With r2SCAN+U, we obtain for RbCr3O8 in C2/m (at 300 K) a phonon frequency at 50% of cumulative κ_lat (grain size 100 nm) of 117 1/cm and a phonon frequency at 90% of cumulative κ_lat (grain size 100 nm) of 372 1/cm. Calculations on germanium dioxide in I4̄m2 (absolute temperature 300 K) with DFT-r2SCAN yield a phonon frequency at 50% of cumulative κ_lat (grain size 100 nm) of 70 1/cm and a phonon frequency at 90% of cumulative κ_lat (grain size 100 nm) of 178 1/cm. With DFT-r2SCAN, we obtain for TlCu2O2 in Imma (at 300 K) a phonon frequency at 50% of cumulative κ_lat (grain size 100 nm) of 88 1/cm and a phonon frequency at 90% of cumulative κ_lat (grain size 100 nm) of 271 1/cm. With DFT-r2SCAN, we obtain for SrZr₄As₆O₂₄ in R3̄ (absolute temperature 300 K) a phonon frequency at 50% of cumulative κ_lat (grain size 100 nm) of 84 1/cm and a phonon frequency at 90% of cumulative κ_lat (grain size 100 nm) of 277 1/cm. Calculations on potassium strontium vanadate in P2₁2₁2₁ (absolute temperature 600 K) with DFT-r2SCAN yield a phonon frequency at 90% of cumulative κ_lat (grain size 100 nm) of 391 1/cm. With DFT-r2SCAN, we obtain for CuB₂S₄O₁₆ in P1̄ (absolute temperature 300 K) a phonon frequency at 90% of cumulative κ_lat (grain size 100 nm) of 345 1/cm. Calculations on Mg₂BaSi₂O₇ in C2/c (absolute temperature 300 K) with DFT-r2SCAN yield a phonon frequency at 50% of cumulative κ_lat (grain size 100 nm) of 81 1/cm. With DFT-r2SCAN, we obtain for skutterudite iridium triarsenide (absolute temperature 300 K) a phonon frequency at 50% of cumulative κ_lat (grain size 100 nm) of 82 1/cm and a phonon frequency at 90% of cumulative κ_lat (grain size 100 nm) of 176 1/cm.